Within r²SCAN, In5Ir (#51) is found to have a N(E_F) including spin-orbit coupling of 0.33 per eV per atom.